Calculated properties

We ran r2SCAN on tetragonal Ni2FeTi3 in No. 123 and found that its Curie temperature is 426 K, its mean-field ordering temperature is 601 K, its Curie–Weiss temperature is 601 K and its spin-wave bandwidth is 586 meV. We ran r2SCAN+rVV10 on monoclinic C4H6CuO6 in No. 14 and found that its Curie temperature is 7.1 K, its mean-field ordering temperature is 13 K, its Curie–Weiss temperature is 13 K, its spin-wave bandwidth is 14 meV, its spin-wave stiffness is 14 meV Å² and its exchange stiffness constant is 0.04 pJ/m.